- rock-salt MnO (space group Fm-3m), (110) surface, 7.9 Å film: PBE (remark: not the ground state) mean distance to the nearest neighbour 2.125 Å, distance between the film's outermost nuclei 6.123 Å, shortest distance between two atoms 2.053 Å
- CsCl-type CoFe(110), 10.0 Å thick film: PBE mean distance to the nearest neighbour 2.425 Å, distance between the film's outermost nuclei 8.077 Å, shortest distance between two atoms 2.365 Å
- molybdenum mononitride (MoN) (space group P6_3/mmc), (10-10) surface plane, 7.4 Å thick film: PBE mean distance to the nearest neighbour 2.120 Å, distance between the film's outermost nuclei 6.324 Å, shortest distance between two atoms 2.103 Å
- Hf2Ta3C5(110) (space group I4/mmm), 6.8 Å thick film: PBE mean distance to the nearest neighbour 2.197 Å, distance between the film's outermost nuclei 4.698 Å, shortest distance between two atoms 2.074 Å
- VAlO3 (space group R-3), (0001) surface, 13.6 Å film: PBEsol mean distance to the nearest neighbour 1.872 Å, distance between the film's outermost nuclei 12.26 Å, shortest distance between two atoms 1.804 Å
- CoNiCu (space group Imm2), (010) surface, 7.2 Å film: PBE mean distance to the nearest neighbour 2.445 Å, distance between the film's outermost nuclei 5.424 Å, shortest distance between two atoms 2.409 Å
- WReSe4 (space group Cm), sheet, 1 layer: PBE+D3(BJ) mean distance to the nearest neighbour 2.520 Å, height between the outermost atoms 3.638 Å, lattice constant a 3.204 Å, lattice constant b 5.732 Å
- cubic zinc(II) selenide(110), 8.1 Å thick film: PBE mean distance to the nearest neighbour 2.430 Å, distance between the film's outermost nuclei 6.455 Å, shortest distance between two atoms 2.420 Å
- ordered Ta0.5Nb0.5Se4(110) (space group P422), 8.3 Å thick film: PBEsol mean distance to the nearest neighbour 2.450 Å, distance between the film's outermost nuclei 7.693 Å, shortest distance between two atoms 2.373 Å
- LiMnAs(100) (space group P4/nmm), 5.7 Å thick film: PBEsol (remark: not the ground state) mean distance to the nearest neighbour 2.414 Å, distance between the film's outermost nuclei 4.349 Å, shortest distance between two atoms 2.305 Å
- galena (lead(II) sulfide), (001) surface plane, 14.6 Å thick film: LDA mean distance to the nearest neighbour 2.797 Å, distance between the film's outermost nuclei 11.49 Å, shortest distance between two atoms 2.763 Å
- CoCu(100) (space group C2/m), 16.2 Å thick film: PBEsol mean distance to the nearest neighbour 2.399 Å, distance between the film's outermost nuclei 14.31 Å, shortest distance between two atoms 2.341 Å
- lanthanum lutetium oxide (LaLuO3) (space group P2_1/m), (010) surface plane, 7.5 Å thick film: r2SCAN (remark: doubtful: the cells may differ in a second way, such as a distortion that only some of them made, so their differences needn't come from the stated change) mean distance to the nearest neighbour 2.189 Å, distance between the film's outermost nuclei 6.154 Å, shortest distance between two atoms 2.059 Å
- TaNbAsP(100) (space group Imm2), 5.0 Å thick film: PBEsol mean distance to the nearest neighbour 2.474 Å, distance between the film's outermost nuclei 3.692 Å, shortest distance between two atoms 2.359 Å
- EuZn2P2(11-20) (space group P-3m1), 4.0 Å thick film: PBEsol mean distance to the nearest neighbour 2.449 Å, distance between the film's outermost nuclei 2.180 Å, shortest distance between two atoms 2.341 Å
- Fe3MnPtNi(110) (space group P4mm), 5.4 Å thick film: PBEsol mean distance to the nearest neighbour 2.476 Å, distance between the film's outermost nuclei 3.934 Å, shortest distance between two atoms 2.374 Å
- titanium diantimonide (TiSb2) (space group I4/mcm), (101) surface plane, 10.8 Å thick film: PBEsol mean distance to the nearest neighbour 2.791 Å, distance between the film's outermost nuclei 9.401 Å, shortest distance between two atoms 2.742 Å
- palladium (Pd) (space group Fm-3m), (111) surface plane, 4.5 Å thick film: PBEsol mean distance to the nearest neighbour 2.741 Å, distance between the film's outermost nuclei 2.255 Å, shortest distance between two atoms 2.741 Å
- skippenite (Bi2Se2Te) (space group R-3m), isolated sheet, 1 ML: PBE+D3(BJ) mean distance to the nearest neighbour 2.940 Å, height between the outermost atoms 7.322 Å, lattice constant a 4.197 Å
- niobium digermanide (NbGe2) (space group P6_222), (0001) surface plane, 11.4 Å thick film: PBE mean distance to the nearest neighbour 2.635 Å, distance between the film's outermost nuclei 9.421 Å, shortest distance between two atoms 2.587 Å
- ZrTiSe4 (space group P2/m), sheet, 3 layers: PBE+D3(BJ) mean distance to the nearest neighbour 2.586 Å, height between the outermost atoms 15.17 Å, mean spacing of the layers 5.974 Å
- HfPtS4 (space group P2/m), isolated sheet, 2-layer stack: rev-vdW-DF2 (remark: doubtful: the cells may differ in a second way, such as a distortion that only some of them made, so their differences needn't come from the stated change) mean distance to the nearest neighbour 2.434 Å, height between the outermost atoms 8.749 Å, mean spacing of the layers 5.668 Å
- hcp Rh (space group P63/mmc), (0001) surface, 19.5 Å film: PBEsol mean distance to the nearest neighbour 2.659 Å, distance between the film's outermost nuclei 17.31 Å, shortest distance between two atoms 2.646 Å
- TiBr3 (space group P-1), sheet, 2 layers: PBE+D3(BJ) mean distance to the nearest neighbour 2.545 Å, height between the outermost atoms 9.373 Å, mean spacing of the layers 6.253 Å